r2SCAN meta-GGA run on Hf6Fe16Si7 (Fm-3m, cubic) finished: largest atomic magnetic moment = 2.41 μ_B, magnetization = 0.00 T, absolute spin polarisation at the Fermi level = 0.00 %, energy change from FM to the most stable non-FM ordering = -18 meV per magnetic atom
r2SCAN meta-GGA run on FeGa4Al (I4/mcm, tetragonal) finished: largest atomic magnetic moment = 1.74 μ_B, magnetization = 0.21 T, absolute spin polarisation at the Fermi level = 34 %, energy change from FM to the most stable non-FM ordering = 48 meV per magnetic atom